First-principles data

## monoclinic Sr2Ag (C2/m), (0 0 1) facet, 22.5 Å film
BEEF-vdW results
work function φ: 2.72 eV

## hexagonal Ti10Ga3As3 (P-62m), vanadium on the titanium site (next to 2 As, 3 Ga and 10 Ti), 1 in 20
PBEsol results
remark: doubtful
total spin moment m_s of the cell: 0.508 μ_B

## hexagonal HfWRuC (P-6m2), neutral carbon self-interstitial, 32-atom cell
r2SCAN results
density of states N(E) averaged over approximately E_F ± 0.4 eV: 0.492 states/eV per atom

## HfWO4 (I41md), (110) surface, 9.6 Å film
mBEEF results
remark: doubtful: it includes the strain energy of another functional's geometry
surface energy γ: 1.14 J/m2

## orthorhombic Nb3N (Pnma)
PET-MAD-S 1.6 (machine-learned potential) results
heat of formation: -0.70 eV/atom

## Eu2Co3RuSi4 (C222)
r2SCAN results
volume: 15.8 Å³ per atom

## orthorhombic NiSbO2 (C222_1), (1 1 0) facet, 8.8 Å film
PBEsol results
mean NN distance: 1.975 angstrom
height difference between the highest and lowest nuclei in the film: 7.147 angstrom
smallest interatomic separation: 1.893 angstrom

## orthorhombic GeSb2Te4 (GST124) (Pbam), 2D slab, 2 layers
r2SCAN+rVV10 results
cleavage energy E_cl: 0.39 J/m2